Calculated properties

PET-OMAD-S (machine-learned potential) run on Se1 Te1 Ti1 [F-43m] finished: volume = 23.7 Å³/atom
HSE06 run on MgCN2 [R-3m], -1% biaxial strain in the (11-20) plane finished: volume = 10.7 Å³/atom
HSE06 run on Sc3Zn2Ga [P-3m1], -1.6% biaxial strain in the (0001) plane finished: volume = 18.3 Å³/atom
MACE-MPA-0 (machine-learned potential) run on Ba4CaTe5 [R-3m] finished: volume = 41.9 Å³/atom
HSE06 run on Al2 Co1 [Fm-3m] finished: volume = 14.6 Å³/atom
LDA run on ordered In0.6Al0.4Sb0.6As0.4 [R3m], at a pressure of 1.5 GPa finished: volume = 28.3 Å³/atom
PBEsol run on ordered Cd0.75Zn0.25S [P-43m] finished: volume = 23.2 Å³/atom
PBEsol run on CrCu3As2 [P-4m2] finished: volume = 13.7 Å³/atom
PET-OMat-S (machine-learned potential) run on Ca2N2F [C2/c] finished: volume = 15.1 Å³/atom
r2SCAN run on ordered Cd0.75Zn0.25Pt [I4/mmm] finished: volume = 16.3 Å³/atom
rVV10 run on Br6 Pb2 Sn1 [R-3m], at a pressure of 2 GPa finished: volume = 32.5 Å³/atom
r²SCAN+rVV10 run on Al1 Co1 Ge1 [P4/nmm], (110) in-plane biaxial strain of +1% finished: volume = 14.1 Å³/atom